* the gas-phase dissociative ionization e⁻ + AlMe2(NH2) → AlMe(NH2) + CH3⁺ + 2 e⁻: r2SCAN-D4//ωB97X-D3(BJ) (remark: not checked against measurements) thermochemical onset at 0 K 13.44 eV
* clean alpha-Al2O3 (0001), ordered monolayer of the phosphonic acid C2H7O3P (R-PO(OH)2 → RPO3H* + H*, R = ethyl, H* on a surface anion): rev-vdW-DF2 (remark: not checked against measurements; a small difference, which magnifies errors; at one density or more, protons moved, so the layer isn't quite the equation's product; at one density or more, includes a rearrangement of the surface) differential reaction energy per molecule from 2.56 to 3.41 molecules/nm² (negative = favorable) -1.5 eV, differential reaction energy per molecule from 3.41 to 5.11 molecules/nm² (negative = favorable) -3.0 eV
* H2O + Ge(OH)3(NH2) → NH3 + Ge(OH)4 (in water), undissociated molecules at 1 mol/L in pure water, no explicit solvent: DLPNO-CCSD(T)/CBS//B3LYP-D4 plus ωB97M-V/SMD solvation (remark: checked against only a few measurements) ΔG of reaction (25 °C) -21.3 kJ/mol
* two-atom system of uncharged Mo and W in free space, lowest electronic state found, relative to the separate atoms: scalar-relativistic r2SCAN (remark: not checked against measurements) pair interaction energy at an interatomic distance of 0.8 Å 617.8 eV, pair interaction energy at an interatomic distance of 0.9 Å 363.5 eV, pair interaction energy at an interatomic distance of 1 Å 215.0 eV